Simulation summary

Formula, Symmetry, Case, Theory, Result, measured
CrCuSeTe, "P3m1, trigonal", -1.6% [0001] uniaxial strain, MACE-MPA-0 (machine-learned potential), average volume per atom 20 Å^3/atom, -
wurtzite boron monophosphide, "P63mc, hexagonal", -, rev-vdW-DF2, incompressibility 165 GPa, "BP (zincblende, F-43m): bulk modulus 170 GPa"
Hf2ZrS3Se3, "P3m1, trigonal", under biaxial strain of +1.5% in the (0001) plane, r2SCAN+D3(BJ), unit cell dimension a 3.751 Å; unit cell dimension c 17.96 Å; density 5.930 g cm⁻³; nearest-neighbor distance averaged over all atoms 2.613 Å; minimum first-shell distance around Hf 2.551 Å; distance from hafnium to the furthest atom in its first coordination sphere 2.676 Å, -
BNT (NaBiTi2O6), "R3, rhombohedral", +0.8% [0001] uniaxial strain, PET-MAD-S 1.6 (machine-learned potential), average volume per atom 12 Å^3/atom, -